## C2/m Nb2Se(100) on Fm-3m BaS(100)
r2SCAN+rVV10 with HSE06 band edges results
remark: this method failed a lab check: a barrier's change between two metals on one substrate
n-type Schottky barrier height: 0.297 eV
p-type Schottky barrier height: 2.77 eV

## cubic Cu(100) contact on cubic NaF(100)
r2SCAN+rVV10 with HSE06 band edges results
remark: this method failed a lab check: a barrier's change between two metals on one substrate
n-type Schottky barrier height: 3.90 eV
p-type Schottky barrier height: 4.94 eV

## Li on SiGe(001)
r2SCAN with HSE06 band edges results
n-type Schottky barrier height: 0.189 eV
p-type Schottky barrier height: 0.845 eV

## tetragonal In(001) contact on cubic BaS(100), lattice match 2
r2SCAN+rVV10 with HSE06 band edges results
remark: this method failed a lab check: a barrier's change between two metals on one substrate
n-type Schottky barrier height: 0.411 eV
p-type Schottky barrier height: 2.65 eV

## 4H-SiC/a-Ba0.6Nd0.4O1.2 interface
r2SCAN with hybrid band edges results
remark: a learned potential made the glass; this method failed a lab check: barrier for electrons; 4f levels left out
conduction band offset (Ba0.6Nd0.4O1.2 relative to 4H-SiC): -0.0710 eV

## ZrGe2/Si(100) interface
r2SCAN with HSE06 band edges results
n-type Schottky barrier height: 0.372 eV
p-type Schottky barrier height: 0.747 eV

## cubic Ir2P(100) contact on cubic MgO(100)
r2SCAN+rVV10 with HSE06 band edges results
remark: this method failed a lab check: a barrier's change between two metals on one substrate
n-type Schottky barrier height: 3.15 eV
p-type Schottky barrier height: 3.54 eV

## ZrGe2/In2AsP(110) interface
r2SCAN with HSE06 band edges results
remark: this method failed a lab check: a barrier's change between two contacts on one III–V crystal; this method failed a lab check: a barrier's change between two nitrides or other such compounds on Si or Ge
n-type Schottky barrier height: -0.271 eV
p-type Schottky barrier height: 1.02 eV

## cubic Pt(111) contact on monoclinic V2O5(001)
r2SCAN+rVV10 with HSE06 band edges results
remark: this method failed a lab check: a barrier's change between two metals on one substrate
n-type Schottky barrier height: 0.352 eV
p-type Schottky barrier height: 2.48 eV

## monoclinic NbAs2(001) contact on orthorhombic AlGaN2(010) [wurtzite (10-10)]
r2SCAN+rVV10 with HSE06 band edges results
remark: this method failed a lab check: a barrier's change between two metals on one substrate
n-type Schottky barrier height: 2.07 eV
p-type Schottky barrier height: 2.32 eV

## Tl(0001) contact to 1L phosphorene
r2SCAN+rVV10 with HSE06 band edges results
remark: this method failed a lab check: a barrier's change between two contacts, against spectra
n-type Schottky barrier height: 0.290 eV
p-type Schottky barrier height: 1.23 eV

## amorphous Al2Sn2O7 on GaN
r2SCAN with hybrid band edges results
remark: a learned potential made the glass; this method failed a lab check: barrier for electrons
conduction band offset (Al2Sn2O7 relative to GaN): -0.0960 eV